Calculated properties

r2SCAN gives a neutral iridium monovacancy in iridium silicide (Ir2Si) (#225) a vacancy-induced Δμ_tot of 0.00 μ_B. r2SCAN gives a neutral oxygen monovacancy in lithium gallium aluminum oxide (Li2GaAlO4) (#74) a vacancy-induced Δμ_tot of 0.00 μ_B. PBEsol predicts that a neutral carbon monovacancy in titanium vanadium indium carbide (TiVInC) (#186) has a vacancy-induced Δμ_tot of 0.00 μ_B. r2SCAN+rVV10 predicts that a neutral oxygen monovacancy in CaFe4As2O24S4 (#70) has a vacancy-induced Δμ_tot of 0.00 μ_B. r2SCAN+rVV10 predicts that a neutral selenium monovacancy in lutetium zinc selenide (Lu2ZnSe4) (#62) has a vacancy-induced Δμ_tot of 0.00 μ_B. r2SCAN predicts that a neutral zinc monovacancy in Hf4Au2Zn intermetallic (#139) has a vacancy-induced Δμ_tot of 0.00 μ_B. r2SCAN+rVV10 gives a neutral Te vacancy in Ge4TeSe3 (Pmn21) a vacancy-induced Δμ_tot of 0.00 μ_B. r2SCAN gives a neutral iridium monovacancy in Ir2Ga intermetallic (#55) a vacancy-induced Δμ_tot of 0.00 μ_B.